Task: estimate the vdW-DF3-opt2 result for TaS3 (tantalum trisulfide) (Pnma, #62).
Answer: magnetic moment per atom 0.00 μB per atom

Q: What does r²SCAN give for Sc2Be3Zn (P63/mmc)?
A: The calculated density is 3.66 g/cm^3, the ΔE vs. competing phases is 104 meV per atom, the atomization energy per atom is 3.65 eV per atom and the Fermi-level density of states is 0.57 per eV per atom.